First-principles data

The (0001) surface of Cs3InV2O8 (P-3m1) was studied in r2SCAN, where its surface formation energy equals 0.27 J/m2. The (10-12) surface of W2ReC3 (P63/mmc) was studied in r2SCAN, where its surface formation energy equals 3.67 J/m2. Heusler SnMnCo2(110) surface was studied in r2SCAN, where its surface formation energy equals 1.75 J/m2. When GaAs (zinc-blende, F-43m) is measured, the surface energy is 0.86 J/m² ((110) face). wurtzite GaAs(11-20) surface was studied in r2SCAN, where its surface formation energy equals 0.63 J/m2. Within r2SCAN+rVV10, PbZr6Te(201) surface (Pm-3, #200) is found to have a surface formation energy of 1.58 J/m2. Within r2SCAN, cubic spinel In2ZnO4(100) surface is found to have a surface formation energy of 1.10 J/m2. Within r2SCAN, the (110) surface of Gd2TiO5 (Pnma) is found to have a surface formation energy of 1.01 J/m2. Ga2Cd5Sb2S5(172) surface (Imm2, #44) was studied in r2SCAN+rVV10, where its surface formation energy equals 0.55 J/m2. Within r2SCAN, Mg23La6Si(100) surface (Fm-3m, #225) (another cut) is found to have a surface formation energy of 0.95 J/m2. Within r2SCAN, the (101) surface of Sn3Ge (P-4m2) is found to have a surface formation energy of 0.71 J/m2. BiPbCs(010) surface (C2221, #20) was studied in r2SCAN, where its surface formation energy equals 0.17 J/m2. Within r2SCAN+U, MoSc3O6(11-20) surface (R-3, #148) is found to have a surface formation energy of 1.58 J/m2. The (121) surface of Ga5P3Se3 (Pmm2) was studied in r2SCAN+rVV10, where its surface formation energy equals 0.90 J/m2. Within r2SCAN+rVV10, Al2InSb3(101) surface (Cc, #9) is found to have a surface formation energy of 0.69 J/m2. TiLaO2N(130) surface (I212121, #24) (another cut) was studied in r2SCAN, where its surface formation energy equals 1.32 J/m2. SnBe2SiP4(001) surface (I-4, #82) was studied in r2SCAN, where its surface formation energy equals 1.22 J/m2. Within r2SCAN, β′-MoO3(10-1) surface (remark: perhaps lowered by a distortion) is found to have a surface formation energy of 0.50 J/m2. Within r2SCAN, IrBiTe6(10-11) surface (R-3, #148) is found to have a surface formation energy of 0.25 J/m2. Within r2SCAN, the (10-11) surface of Sr6Ca2ScO9 (P-31m) is found to have a surface formation energy of 0.71 J/m2. PtNi6O8(100) surface (Fm-3m, #225) was studied in r2SCAN+U, where its surface formation energy equals 1.27 J/m2. Within r2SCAN+rVV10, the (0001) surface of CaBi2O4 (R-3m) is found to have a surface formation energy of 0.14 J/m2. Within r2SCAN+rVV10, wurtzite BeSe(10-10) surface (P63mc, #186) is found to have a surface formation energy of 0.66 J/m2. Within r2SCAN+rVV10, the (110) surface of AgCdBS3 (Cc) (remark: perhaps lowered by a distortion) is found to have a surface formation energy of 0.67 J/m2. Within r2SCAN, IrCaO3(131) surface (Cmcm, #63) is found to have a surface formation energy of 1.58 J/m2.